First-principles data

We ran PBEsol on HfMoN (space group P3m1) and found that its min. optical phonon freq. at Γ (imag. as negative) is 139.8 1/cm.
We ran PET-MAD-S 1.6+D3(BJ) (machine-learned potential) on tetragonal NbP (space group I4₁md) ((100) in-plane biaxial strain of -1.5%) and found that its min. optical phonon freq. at Γ (imag. as negative) is 183.3 1/cm.